Within HSE06 ΔSCF on r2SCAN+rVV10 geometries, a surface Al atom (bonded to 3 O, and to F of the adsorbate; 0.3 Å above the adsorbate-free surface's top heavy atom; Al-O 1.71 to 1.74 Å, Al-adsorbate F 1.78 Å) beside intact adsorbed SF4 on clean α-Al2O3(0001) surface (surface coverage 0.73 nm⁻²) (remark: its lab check passed, but had no case like this; partly dissociated, with a bond stretched by over 18%; its calibration, in a metal, may not carry over; at best metastable, as a reacted form is lower) is found to have an Al 2p3/2 core-level binding energy (CLBE, from the surface's pre-adsorption vacuum level, aligned to one measured peak) of 78.59 eV. A surface Al atom (bonded to 7 Al, and to C of the adsorbate; 0.4 Å above the adsorbate-free surface's top heavy atom; one of 2 alike) beside intact adsorbed C2H4 on bare Al(111) (coverage 0.91 per nm²) was studied in PBEsol ΔSCF on r2SCAN+rVV10 geometries (remark: its lab check passed, but had no case like this), where its EB(Al 2p3/2) (EF = 0, calibrated to one experimental line) equals 72.53 eV and its ΔBE(Al 2p3/2) vs. the substrate peak equals -0.11 eV. Within r2SCAN ΔSCF on r2SCAN+rVV10 geometries, a surface Al atom (bonded to F and 3 N; 1.7 Å below the adsorbate-free surface's top heavy atom; one of 2 alike) beside intact adsorbed TiCl4 on (0001)-oriented AlN with three-quarters of a monolayer of fluorine atoms, referenced to the topmost aluminum layer (surface coverage 1.00 nm⁻²) (remark: its lab check passed, but had no case like this; the slab has an unscreened polarization field; the slab's own field lowers the top's lines by roughly 0.55 eV against the substrate's; its calibration, in a metal, may not carry over; a bond of the surface opens) is found to have an Al 2p3/2 core-level binding energy (CLBE, from the surface's pre-adsorption vacuum level, aligned to one measured peak) of 79.74 eV.